Computed values

DFT (r2SCAN) gives triclinic Ga14AlTiO24 (P1) a B0 of 181 GPa.